Simulation summary

At the BLYP+D3 level, a freestanding sheet of InCl₃ shows an ionization potential of 7.85 eV.
According to PBEsol, a Cu-for-Mn substitution (CuMn) in MnFeAl₄ (P4/mmm) (1 of 4 replaced) has a lattice constant a of 3.009 Å, a lattice constant c of 8.480 Å, a mean distance from the doped site to its 8 nearest neighbours of 2.535 Å and a change in volume per atom of 0.557 %.